When the reaction O-[C3H9Si]* + Y(MeCp)3 → O-Y(MeCp)2* + [C3H9Si]MeCp (Y(MeCp)3 = tris(methylcyclopentadienyl)yttrium) at a full inhibitor layer of (dimethylamino)trimethylsilane (bound by SiMe3(NMe2) + H* → SiC3H9* + C2H7N; 2.5 per nm²) on amorphous HfO2 with 6.7 OH per nm² (1.19 nm² cell, gas at 10 Pa) is calculated with transition-state theory on rev-vdW-DF2//r2SCAN+rVV10 (remark: not checked against measurements; from a constrained structure, not a true saddle; one patch of a glass that a learned potential made; with estimated vibrations), the log10 of the first-order rate constant for reaction of the adsorbed species, in s⁻¹, at 250 °C is -24.7. We ran transition-state theory on optB88-vdW//r2SCAN+rVV10 on the reaction MoO2Cl2 → MoO2Cl* + Cl* at a full inhibitor layer of butylphosphonic acid (bound by BuPO3H2 → PC4H10O3* + ½ H2; 5.4 per nm²) on Co (0001), bare (supercell area 1.47 nm², p_gas = 10 Pa) (remark: not checked against measurements; from a constrained structure, not a true saddle; the inhibitors move aside, over an unknown barrier; the top may be a constrained point on the way into the layer; with estimated vibrations) and found that its log10 of the first-order rate constant for reaction of the adsorbed species, in s⁻¹, at 400 °C is -16.1. When the reaction O-[C3H9Si]* + NiCp2 → O-Ni(C5H5)* + [C3H9Si]C5H5 (NiCp2 = bis(cyclopentadienyl)nickel) at a full inhibitor layer of (dimethylamino)trimethylsilane (bound by SiMe3(NMe2) + H* → SiC3H9* + C2H7N; 2.8 per nm²) on amorphous SiO2 with 4.1 OH/nm² (supercell area 1.45 nm², p_gas = 10 Pa) is calculated with transition-state theory on optB88-vdW//r2SCAN+rVV10 (remark: not checked against measurements; one patch of a glass that a learned potential made; the slab has a lower form; with estimated vibrations), the log10 of the first-order rate constant for reaction of the adsorbed species, in s⁻¹, at 250 °C is -18.4. When the reaction [C5H14NSi]* + NiCp2 → C5H5* + [C5H14NSi]Ni(C5H5)* (NiCp2 = bis(cyclopentadienyl)nickel) at a full inhibitor layer of (dimethylamino)trimethylsilane (bound by SiMe3(NMe2) → SiC5H14N* + ½ H2; 1.9 per nm²) on Ru (0001), bare (supercell area 1.57 nm², p_gas = 10 Pa) is calculated with transition-state theory on rev-vdW-DF2//r2SCAN+rVV10 (remark: not checked against measurements; from a constrained structure, not a true saddle; with estimated vibrations), the log10 of the first-order rate constant for reaction of the adsorbed species, in s⁻¹, at 250 °C is -20.6. We ran transition-state theory on rev-vdW-DF2//r2SCAN+rVV10 on the reaction HfCl4 → HfCl3* + Cl* at a full inhibitor layer of butanethiol (bound by BuSH → C4H9S* + ½ H2; 5.3 per nm²) on W(110) surface covered by half a monolayer of oxygen on triply coordinated sites in a (2×1) pattern (supercell area 1.70 nm², p_gas = 10 Pa) (remark: not checked against measurements; from a constrained structure, not a true saddle; with estimated vibrations) and found that its log10 of the first-order rate constant for reaction of the adsorbed species, in s⁻¹, at 250 °C is -34.7. We ran transition-state theory on rev-vdW-DF2//r2SCAN+rVV10 on the reaction F* + Hf(MeCp)2Me(OMe) → Me* + Hf(MeCp)2F(OMe) (Hf(MeCp)2Me(OMe) = methoxo(methyl)bis(methylcyclopentadienyl)hafnium) on amorphous Al2O3 with 7.2 F per nm² (2.22 nm² cell, gas at 10 Pa) (remark: this method missed its lab check on sticking probabilities; a lower path may exist; an unconfirmed saddle; one patch of a glass that a learned potential made; the slab has a lower form; with estimated vibrations) and found that its log10 of the first-order rate constant for reaction of the adsorbed species, in s⁻¹, at 250 °C is -2.1. We ran transition-state theory on rev-vdW-DF2//r2SCAN+rVV10 on the reaction Co(CO)3(NO) → Co(CO)2(NO)* + CO* at a full inhibitor layer of butanethiol (bound by BuSH → C4H9S* + ½ H2; 6.1 per nm²), less one molecule per cell, on bare Cu(111) (1.48 nm² cell, gas at 10 Pa) (remark: not checked against measurements; from a constrained structure, not a true saddle; the inhibitors move aside, over an unknown barrier; the top may be a constrained point on the way into the layer; with estimated vibrations) and found that its log10 of the first-order rate constant for reaction of the adsorbed species, in s⁻¹, at 250 °C is -4.5. We ran transition-state theory on rev-vdW-DF2//r2SCAN+rVV10 on the reaction Si(nPr)Cl3 → SiC3H7Cl2* + Cl* (Si(nPr)Cl3 = trichloro(propyl)silane) on pristine (100) surface of TiN (supercell area 1.16 nm², p_gas = 10 Pa) (remark: this method missed its lab check on sticking probabilities; its electronic state is in doubt) and found that its log10 of the first-order rate constant for reaction of the adsorbed species, in s⁻¹, at 250 °C is 2.2, its log10 of the backward rate constant (s⁻¹) at 250 °C is -4.7 and its log10 of the reactive sticking probability at 250 °C is -1.9. We ran transition-state theory on optB88-vdW//r2SCAN+rVV10 on the reaction Si-H* + HfCp(NMe2)3 → Si-NMe2* + HfH(C5H5)(NMe2)2 (HfCp(NMe2)3 = (cyclopentadienyl)tris(dimethylamido)hafnium) on 4H-SiC(0001), with one H on each top Si atom (0.98 nm² cell, gas at 10 Pa) (remark: r2SCAN+rVV10 missed its lab check on sticking probabilities; on the hexagonally stacked one of this polytype's two terraces; with estimated vibrations) and found that its log10 of the first-order rate constant for reaction of the adsorbed species, in s⁻¹, at 250 °C is -18.1. When the reaction O-H* + Hf(NMe2)4 → O-Hf(NMe2)3* + HNMe2 (Hf(NMe2)4 = tetrakis(dimethylamido)hafnium) at a full inhibitor layer of bis(dimethylamino)dimethylsilane (bound by SiMe2(NMe2)2 + H* → SiC4H12N* + C2H7N; 2.8 per nm²) on wurtzite CoO(0001) with 5.7 bridging OH per nm² (a model of cobalt's native oxide) (1.40 nm² cell, gas at 10 Pa) is calculated with transition-state theory on HSE06-D3(BJ)//r2SCAN+rVV10 (remark: not checked against measurements; from a constrained structure, not a true saddle; with estimated vibrations), the log10 of the first-order rate constant for reaction of the adsorbed species, in s⁻¹, at 250 °C is -46.0. When the reaction [C4H12O3Si]* + Mo(CO)6 → [C4H12O3Si]Mo(CO)5* + CO at a full inhibitor layer of butyltrihydroxysilane (bound by Si(nBu)(OH)3 → SiC4H11O3* + ½ H2; 5.2 per nm²), less one molecule per cell, on Mo (110), bare (supercell area 1.54 nm², p_gas = 10 Pa) is calculated with transition-state theory on rev-vdW-DF2//r2SCAN+rVV10 (remark: not checked against measurements; from a constrained structure, not a true saddle; the reference layer relaxed to a lower form; with estimated vibrations), the log10 of the first-order rate constant for reaction of the adsorbed species, in s⁻¹, at 250 °C is -37.2.